rhombohedral AlSc2YN4 (R3m, rhombohedral) | rev-vdW-DF2 (remark: doubtful: it includes the strain energy of another functional's geometry) | formation energy from the elements: -1.8 eV atom⁻¹
cubic BeO2 (beryllium peroxide) (Pa-3, cubic), -1% isotropic strain within the (001) plane | r²SCAN (remark: without LO-TO splitting) | ω_max(Γ): 974 cm-1
tetragonal CuAuY (I4mm, tetragonal) | PBEsol | θD from the mean sound velocity: 218.5 K
NiRh4Al5 (P4/m) | MACE-MPA-0 (machine-learned potential) | formation energy from the elements: -1.0 eV atom⁻¹
orthorhombic Cu2BeBr2Cl2 (Fmm2, orthorhombic) | GFN1-xTB (tight binding) | aggregate shear-wave velocity VS: 1.649 km s⁻¹ | θD from the mean sound velocity: 193.1 K
trigonal YCaNaF6 (P3, trigonal) | PBEsol | B0: 85 GPa
tetragonal Ni2PdVGe2 (P4mm, tetragonal) | PBEsol (remark: without LO-TO splitting) | ω_max(Γ): 298 cm-1
monoclinic MgBeSe2 (C2, monoclinic) | r²SCAN | cell volume per atom: 21 Å³ per atom
monoclinic Co3Sc2LuC6 (C2, monoclinic) | PBEsol | B0: 194 GPa
trigonal TlSiS3 (P-31m, trigonal), +1.5% isotropic strain within the (0001) plane | r2SCAN+D3(BJ) | lattice parameter a: 6.416 Å | lattice constant c: 6.498 Å | D_calc: 4.711 g/cm³ | avg. NN distance rNN: 2.264 Å | distance from silicon to the closest atom in its first coordination shell: 2.134 Å | distance from Si to its farthest first-shell neighbor: 2.295 Å
orthorhombic AlGaSc4N6 (Amm2, orthorhombic) | PET-OMat-S (machine-learned potential) (remark: without LO-TO splitting) | ω_max(Γ): 625 cm-1
orthorhombic YSrBa2 (Cmmm, orthorhombic) | PBEsol | DOS within ~0.2 eV of EF: 1.235 states/eV per atom | average electron speed at the Fermi level: 2.413 10⁵ m/s | Voigt–Reuss–Hill shear modulus: 9.16 GPa | Young's modulus (Voigt–Reuss–Hill average): 22.78 GPa | polarization-averaged intraband plasma energy: 2.265 eV | product of resistivity and electron mean free path, averaged over directions: 32.33 10⁻¹⁶ Ω m²
Y5AlSb6 (R3) | PBEsol | formation energy from the elements: -0.7 eV atom⁻¹
orthorhombic Ni6CuNb (Cmmm, orthorhombic) | HSE12 | DOS within ~0.2 eV of EF: 0.274 states/eV per atom
rhombohedral Zn4Mg3O7 (R3m, rhombohedral), biaxially strained by +3% in the (0001) plane, cell otherwise fixed | AM05 | theoretical VBM–CBM gap: 1.3 eV
trigonal Zn4Cd2S3Se3 (P3m1, trigonal), -0.5% isotropic strain within the (10-10) plane | PET-OMAD-S (machine-learned potential) | frequency of the lowest Γ-point optical mode (negative values denote imaginary frequencies): 27.54 cm-1